Calculated properties

PBEsol on HSE06 geometries gives the nitrogen–scandium complex (N_O–Sc_Hf) in hafnium oxide (HfO2) [Pca2_1] (charge +1, spin 1/2, on the O site with 3 Hf at a mean 2.10 Å, about C1 symmetry, nucleus: Hf with 7 O at 2.05 to 2.41 Å, 3.22 Å from the atom with the most spin) (remark: the electron may be partly the host's own; the isotropic part lacks core polarization) an A_iso(¹⁷⁷Hf) of 21.7 MHz and an axial part (A∥ − A_iso)/2 of the ¹⁷⁷Hf hyperfine tensor of 2.39 MHz.